With HISS, we obtain for P on O's site in α-quartz SiO2 (P3221) (net spin 1 μB at charge +2 and 2 μB at charge +1, in a metastable form at charge +1) (remark: it has rearranged away from the named sites; one vibration describes it poorly; such values missed their lab check) a Huang-Rhys parameter for charge state +2, from the relaxed geometry of charge state +1 of 50, an effective phonon energy at charge +2, +2/+1 configuration coordinate of 34 meV, a Huang-Rhys parameter for charge state +1, from the relaxed geometry of charge state +2 of 210, an effective phonon energy at charge +1, +2/+1 configuration coordinate of 15 meV and a PL FWHM (0 K, electron capture, initial charge +2) of 0.71 eV. Calculations on the Va_Hf defect in m-HfO2 (total magnetization (μB): 1 for q = -1, 0 for q = -2, metastable minimum for q = -2) with HISS (remark: one charge is never the lowest (negative U); one vibration describes it poorly; such values missed their lab check) yield a Huang-Rhys parameter for charge state -1, from the relaxed geometry of charge state -2 of 86, an effective phonon energy at charge -1, -1/-2 configuration coordinate of 20 meV, a Huang-Rhys parameter for charge state -2, from the relaxed geometry of charge state -1 of 63, an effective phonon energy at charge -2, -1/-2 configuration coordinate of 30 meV and a PL FWHM (0 K, electron capture, initial charge -1) of 0.49 eV.